DFT results

[phonons alone in PBEsol, with the spins held in order, at 300 K] FeSn2 in I4/mcm: phonon contribution to the electrical resistivity at room temperature = 35.13 micro-ohm cm, electronic mean free path ℓ (300 K, phonon scattering only) = 19.1 nm
[the Boltzmann equation for a metal (on r2SCAN's electron-phonon coupling, with PBEsol's spin-orbit correction)] Ta₂WTc in Fm3̄m, no. 225, spin-orbit: if heavy: phonon contribution to the electrical resistivity at room temperature = 5.98 micro-ohm cm, electrical resistivity due to phonon scattering at room temperature in the direction of highest conductivity (r²SCAN plus any spin-orbit coupling correction) = 5.98 micro-ohm cm, ρ_max/ρ_min over directions (r2SCAN, SOC-corrected where applicable) = 1.00, electron λ_mfp (300 K, r2SCAN, any SOC correction applied) = 18.1 nm, τ_Drude (300 K, r2SCAN, SOC-corrected where applicable) = 20.6 fs, r2SCAN square-wire resistivity ρ (w = 8 nm, T = 300 K, any SOC correction included) = 19.8 micro-ohm cm
[phonons alone in PBEsol, with the spins held in order, at 300 K] GdFePd₆ in Fm3̄m, no. 225: phonon contribution to the electrical resistivity at room temperature = 12.10 micro-ohm cm, electronic mean free path ℓ (300 K, phonon scattering only) = 21.0 nm
[phonons alone in r2SCAN, at 300 K] MoCrC₂ in P6̄m2, no. 187, spin-orbit: if heavy: phonon contribution to the electrical resistivity at room temperature = 11.15 micro-ohm cm, electron λ_mfp (300 K, r2SCAN, any SOC correction applied) = 15.5 nm